Simulation summary

Calculations on SrCa<sub>2</sub>Ga (space group P4/mmm) with GGA-PBEsol yield a density of states within about 0.2 eV of the Fermi level of 1.010 states/eV per atom, a mean Fermi velocity of 3.274 10⁵ m/s, a shear modulus (Hill average) of 13.90 GPa, a Young's modulus (Hill average) of 34.57 GPa, an elastic constant C11 of 44.67 GPa and an elastic constant C12 of 7.58 GPa.
With HSE, we obtain for a Ti<sub>3</sub>TaNb<sub>2</sub>Ru<sub>6</sub>(10-10) slab (space group P-3m1) (7.6-Å-thick slab) a density of states within about 0.2 eV of the Fermi level of 0.521 states/eV per atom.
Calculations on a Mg<sub>5</sub>TiIr<sub>6</sub>(0 0 1) slab (space group Immm) (13.0-Å-thick slab) with HISS yield a density of states within about 0.2 eV of the Fermi level of 0.289 states/eV per atom.
With HSE, we obtain for a NbPt<sub>2</sub>Pd<sub>6</sub>(0 0 1) slab (space group C2/m) (11.8-Å-thick slab) a density of states within about 0.2 eV of the Fermi level of 0.539 states/eV per atom.
With GGA-PBEsol, we obtain for a La<sub>2</sub>PdGa<sub>10</sub>(1 0 1) slab (space group I4/mmm) (8.6-Å-thick slab) a density of states within about 0.2 eV of the Fermi level of 0.404 states/eV per atom.
Calculations on VPt4Pd2 (space group C2/m) with GGA-PBEsol yield a density of states within about 0.2 eV of the Fermi level of 0.978 states/eV per atom, a shear modulus (Hill average) of 97.45 GPa, a Young's modulus (Hill average) of 260.2 GPa, a Poisson's ratio (Hill average) of 0.335, a longitudinal speed of sound in a polycrystal of 4.794 km/s and a transverse speed of sound in a polycrystal of 2.388 km/s.
Calculations on a SrNiGeN(1 0 0) slab (space group P4/nmm) (7.5-Å-thick slab) with MGGAC yield a density of states within about 0.2 eV of the Fermi level of 0.176 states/eV per atom.
With r²SCAN, we obtain for an AgCu(0 0 1) slab (space group P2<sub>1</sub>/m) (17.9-Å-thick slab) a density of states within about 0.2 eV of the Fermi level of 0.267 states/eV per atom.
With HSE, we obtain for Rh2Co3Ni (space group P3m1) a density of states within about 0.2 eV of the Fermi level of 0.415 states/eV per atom, a spin polarisation near the Fermi level of -27.21 % and a largest spin moment on one atom of 2.223 μB.
With BEEF-vdW, we obtain for a (001) film of Pd<sub>2</sub>Au<sub>4</sub>In<sub>3</sub> (slab thickness of about 8 Å, indexed in the ordered cell, In atoms nearest the surface replaced with Ag) a density of states within about 0.2 eV of the Fermi level of 0.380 states/eV per atom.
With HSE, we obtain for a BaNiGe(1 0 0) slab (space group Pnma) (8.8-Å-thick slab) a density of states within about 0.2 eV of the Fermi level of 0.598 states/eV per atom.
With GGA-PBEsol, we obtain for the (110) tetragonal intermetallic Ru4IrNiAl4 surface (space group P4mm) (4.1 Å thick) a density of states within about 0.2 eV of the Fermi level of 1.225 states/eV per atom.
Calculations on the (10-10) surface of VIr3 (space group P63/mmc) (9.4 Å film) with HSE12s yield a density of states within about 0.2 eV of the Fermi level of 0.513 states/eV per atom.
With GGA-PBEsol, we obtain for YScAu<sub>2</sub>Ge<sub>2</sub> (space group P3m1) a density of states within about 0.2 eV of the Fermi level of 0.291 states/eV per atom, a shear modulus (Hill average) of 52.80 GPa, a Young's modulus (Hill average) of 136.4 GPa, an elastic constant C11 of 199.0 GPa, an elastic constant C12 of 109.4 GPa and an elastic constant C13 of 62.70 GPa.
Calculations on ZrNiZn<sub>3</sub> (space group P2<sub>1</sub>/m) with r²SCAN+rVV10 yield a density of states within about 0.2 eV of the Fermi level of 0.527 states/eV per atom.
Calculations on a NbPd(1 0 0) slab (space group C2/m) (4.5-Å-thick slab) with r²SCAN (remark: doubtful) yield a density of states within about 0.2 eV of the Fermi level of 0.753 states/eV per atom.